Calculated properties

- Al2O3 (R-3): r2SCAN magnetic moment 0.00 Bohr magnetons per atom
- YPb2SbO6 (P2/c): r2SCAN magnetic moment 0.00 Bohr magnetons per atom
- GaBeAgTe3 (Cc): r2SCAN+rVV10 magnetic moment 0.00 Bohr magnetons per atom
- PbBaTe2 (I41/amd): r2SCAN+rVV10 magnetic moment 0.00 Bohr magnetons per atom
- Sc3SiB6 (Imma): r2SCAN magnetic moment 0.00 Bohr magnetons per atom
- VCu2O3 (Pccm): r2SCAN+U (remark: the magnetic order is undecided) magnetic moment 0.17 Bohr magnetons per atom
- GaInAg15P15N32 (I-4): r2SCANh magnetic moment 0.00 Bohr magnetons per atom
- CdLiNaGeO4 (Pc): r2SCAN magnetic moment 0.00 Bohr magnetons per atom